Calculated properties

Calculations on an O atom (bonded to 2 In, 1 Ga and 1 Zn; 3.51 Å from the defect) at an O vacancy (charge 0; the missing O was bonded to 2 In and 1 Ga; nearest metals Ga at 1.9 Å, In at 1.9 Å, In at 2.4 Å, Zn at 3.3 Å and Zn at 3.4 Å) in amorphous InGaZnO4 of low density (4.75 g/cm³) with r²SCAN (remark: such values missed their lab check; a learned potential made the glass; the structure isn't a minimum in HSE06; the sign means little, as η is near 1) yield a ¹⁷O QCC (C_Q) of -3.35 MHz and an electric-field-gradient (EFG) asymmetry η of 0.91.

With rev-vdW-DF2, we obtain for SiH3I* on mixed Ru/Si-terminated RuSi(110) (CsCl structure) (remark: this method missed its lab check; a pose with a barely broken bond is lower; some starts fell apart, so it may be short-lived) an E_ads (negative if bound) of -1.77 eV and a ΔEf (vs. SiH4(g), HI(g), H2(g)) of -2.42 eV.

Calculations on Cl segregant at the coincidence interface between Cu(111) and β-Si3N4(0001) (one solute atom per 0.50 nm², matched at 9:1 surface cells, rotated by 0°, Si3N4 strained by -0.3% and -0.3%) with r²SCAN (remark: this method missed its lab check; an idealized interface, with no sites tried inside the Si3N4; the conductor would break within itself first; the fracture surfaces are metastable; includes a transfer of charge that parted faces wouldn't have) yield a Rice-Wang change in work of separation per solute atom, solute on the Si3N4 fracture surface (negative if embrittling) of -1.93 eV and a change in Griffith work of interfacial separation due to the solute, per unit area, solute on the Si3N4 free surface after cleavage of -0.62 J m⁻².

Calculations on the band of the antisymmetric Si-H stretch of SiH3 bonded to Ge (2 modes per cell) at the reacting site after the step SiH3Cl(g) → SiH3* + Cl* (at the two atoms of one dimer (bare Ge and bare Ge)) on Si(001)-2×1 with all other surface sites capped by H (2.4 nm² cell) with PBEsol (remark: the product may have lower forms) yield an avg. bond length (stretching bonds) of 1.497 Å.

Calculations on the reaction SiH2Cl2(g) → SiHCl2* + H* (dissociative adsorption) at the two atoms of one dimer (bare Ge and bare Ge) on 2×1-reconstructed Si(001), otherwise H-terminated (2.36 nm² cell) with transition-state theory on rev-vdW-DF2//r2SCAN+rVV10 (remark: r2SCAN+rVV10 missed its lab check on barriers) yield a log rate (base 10, s⁻¹ per free site) with the gas at 1 Torr as the initial state, at 400 °C of -0.4, a log rate (base 10, s⁻¹ per free site) with the gas at 1 Torr as the initial state, at 600 °C of 0.0, a log rate (base 10, s⁻¹ per free site) with the gas at 1 Torr as the initial state, at 800 °C of 0.3, a log rate (base 10, s⁻¹ per free site) with the gas at 1 Torr as the initial state, at 1000 °C of 0.6, a log10 of the rate constant in s⁻¹ from the adsorbed state at 400 °C of 7.9 and a log10 of the rate constant in s⁻¹ from the adsorbed state at 600 °C of 8.8.

With LAK on r2SCAN geometries, we obtain for an O atom (bonded to 2 In and 1 Zn at 1.85 to 2.13 Å) in amorphous In-Ga-Zn-O (In:Ga:Zn = 1:1:2) (defect-free, quenched sample 2) (remark: such values missed their lab check; a learned potential made the glass) a ¹⁷O QCC (C_Q) of 5.38 MHz.

Calculations on interstitial H in Pb2ZrTiO6 (R3m) (with the pure elements as reservoirs) with rev-vdW-DF2 with HSE06 band edges (remark: a lower state may be missing; not checked against measurements) yield a formation energy (EF = Eg/2) of 0.09 eV and a preferred defect charge q with the electron chemical potential at mid-gap of 1 e.

Calculations on the reaction NH2(surface) + HBr(g) → Br(surface) + NH3(g) on rearranged NH2/NH-terminated amorphous Si3N4 after replacement of 0.9 NH2/nm² with Br (1.16 nm² cell) with HSE06//r2SCAN+rVV10 (remark: not checked against measurements; its edge-sharing tetrahedra may be unusually reactive; one patch of a glass that a learned potential made) yield a mean reaction energy between zero coverage and this coverage of -0.47 eV.

Calculations on the (Mg_Si + v_O) complex in α-quartz SiO2 (No. 154) (charge -2, atom: O with 1 Si at 1.55 Å and 1 Mg at 1.90 Å, 1.9 Å from the defect) with r²SCAN (remark: the vacancy's electrons may be shared out unevenly) yield a ground-state q_Bader(O) of -1.59 e and a defect-induced change in the Bader charge on oxygen of 0.03 e.

Calculations on carbon replacing one tantalum atom 0.6 Å below the nitrogen-terminated (10-11) face of ε-phase TaN (C relaxes off the site) with rev-vdW-DF2 (remark: this method missed its lab check on pure metals) yield an energy cost of replacing one tantalum atom by carbon, relative to gaseous CH4 less 2 H2 and to solid tantalum of 3.73 eV.

Calculations on the Se + Rh system (two neutral atoms in free space) (lowest electronic state found, relative to the separate atoms) with scalar-relativistic LDA (remark: not checked against measurements) yield a pair potential V(r) at r = 0.7 Å of 709.8 eV, a pair potential V(r) at r = 0.8 Å of 436.2 eV, a pair potential V(r) at r = 0.9 Å of 272.1 eV, a pair potential V(r) at r = 1 Å of 167.9 eV, a pair potential V(r) at r = 1.1 Å of 101.7 eV and a pair potential V(r) at r = 1.2 Å of 61.07 eV.

With B2GP-PLYP-D3(BJ)//ωB97X-D3(BJ), we obtain for the gas-phase ion-pair formation e⁻ + AsH2(OEt) → AsH(OEt)⁺ + H⁻ + e⁻ (remark: not checked against measurements) a thermochemical threshold at 0 K of 10.11 eV.

Calculations on As_O in monoclinic ZrO2 (charge 0, spin 1/2, on the O site with 3 Zr at a mean 2.09 Å, about C1 symmetry, nucleus: Zr with 6 O at 2.07 to 2.29 Å and 1 As at 2.53 Å, 2.53 Å from the atom with the most spin) with r2SCAN on HSE06 geometries (remark: this charge is never the stable one; the isotropic part lacks core polarization; in a test radical the isotropic part was over 25% off the all-electron value) yield a ⁹¹Zr anisotropic hyperfine coupling constant b (A∥ = a + 2b) of -8.55 MHz.

Calculations on W_C in cubic diamond (C) (charge +1, 1 unpaired electron) with r²SCAN (remark: rough, as its electronic state depends on the k-points; the force constants are rough) yield an on-site spring constant k_min of tungsten in the most compliant direction of 44.8 eV/Å², an on-site force constant of W along the intermediate principal axis of 48.6 eV/Å² and an on-site spring constant k_max of tungsten in the direction of greatest stiffness of 56.4 eV/Å².

Calculations on H2O adsorbed on a full inhibitor layer of butylphosphonic acid (bound by BuPO3H2 + OH* → PC4H10O3* + H2O; 5.4 per nm²) on amorphous Al2O3 with 7.2 OH per 100 Å² of surface (1.11 nm² cell) with ωB97M-V//r2SCAN+rVV10 (remark: r2SCAN+rVV10 missed its lab check on layers' densities and losses; one patch of a glass that a learned potential made; the reference surface relaxed to a lower form; the slab has a lower form) yield an E_ads of the molecule (negative = bound) of -0.51 eV.

Calculations on a lone W atom on unsupported monolayer 1H-MoS2 with one S vacancy on the upper face, under 2% in-plane biaxial tension with rev-vdW-DF2 on r2SCAN+rVV10 geometries (remark: the same calculation in r2SCAN+rVV10 missed its lab check) yield a binding strength at the deepest site, measured from the isolated atom (positive if bound) of 5.53 eV, a penetration transition-state energy vs. free atom of -3.09 eV, an energy at the global minimum site vs. adatom on the pristine sheet of -0.89 eV and an energy relative to an adatom on the pristine sheet at the transition state for passing through of 1.56 eV.